At the harmonic transition-state theory on RPBE//rev-vdW-DF2 level, the reaction Mo(CO)2(NO)* → Mo(CO)(NO)* + CO* on Mo(110) (remark: the barrier may be far too high, as the path may not begin at the reactant's lowest pose) shows a log10(kf/s⁻¹) at 200 °C of 8.7, a log10(kf/s⁻¹) at 300 °C of 9.5, a log10(kf/s⁻¹) at 400 °C of 10.0 and a common logarithm of the rate constant of the back reaction in s⁻¹ per site, at 300 °C and unit coverages of 8.6.
According to harmonic transition-state theory on r²SCAN+rVV10//rev-vdW-DF2, the reaction CH₂NCCH* + O* → CHCNCH* + OH* on the Ru(10-11) surface (remark: the same calculation in rev-vdW-DF2 missed its lab check on barriers) has a log10 of the forward rate constant in s⁻¹ at 200 °C, per site at unit coverages of -6.4, a log10 of the forward rate constant in s⁻¹ at 300 °C, per site at unit coverages of -2.9, a log10 of the forward rate constant in s⁻¹ at 400 °C, per site at unit coverages of -0.4 and a common logarithm of the rate constant of the back reaction in s⁻¹ per site, at 300 °C and unit coverages of 1.4.